First-principles data

Within HSE06 on r²SCAN geometries, an O atom (bonded to 3 In and 1 Ga; 3.10 Å from the defect) at an O vacancy holding one H (charge +1; as H on metal; the missing O was bonded to 4 In; nearest metals In at 2.0 Å, In at 2.2 Å, In at 2.2 Å, In at 2.3 Å and Ga at 3.3 Å) in amorphous oxide with a metal composition of In:Ga:Zn = 3:2:1 (remark: such values missed their lab check; a learned potential made the glass; the sign means little, as η is near 1) is found to have a ¹⁷O quadrupole coupling constant (C_Q) of 2.27 MHz.

Within r²SCAN ΔSCF on HSE06 geometries, an added O atom (bonded to 1 Ga at 1.90 Å, 1 Zn at 2.04 Å and 2 In at 2.25 to 2.29 Å; 6.5 Å into the amorphous InGa3Zn2O8 from the interface) at interstitial O (charge -2; 6.5 Å into the amorphous InGa3Zn2O8 from the interface) in a stack of amorphous Al2O3 on an amorphous InGa3Zn2O8 substrate (remark: atoms' shifts narrowly missed their lab check; one small model of the interface; includes a wider rearrangement of the stack; atoms move off their sites) is found to have an O 1s core-electron binding energy shift (ΔCEBE), zeroed at the interior average of the amorphous InGa3Zn2O8 film without the defect of -0.34 eV.

Within B3LYP-D4/C-PCM with no outer waters, [Mn(C2HO4)(H2O)4]⁺ dissolved in water (octahedral, sextet, ligand bound by 2 carboxyl O, protonated at carboxyl O; ligand, in any protonation state: oxalate) is found to have an O–H bond length for the most positively charged H of 0.983 Å, a vibrational zero-point energy of 350.0 kJ/mol and a co-ordination number of the manganese centre of 6.

The point defect Ni_Ga in zinc-blende gallium monophosphide (F-43m) (net spin 3 μB at charge 0 and 2 μB at charge -1) was studied in DFT-r2SCAN, where its configuration coordinate displacement ΔQ for the 0/-1 transition equals 1.79 amu^½ Å and its largest atomic displacement between the 0 and -1 charge states equals 0.11 Å.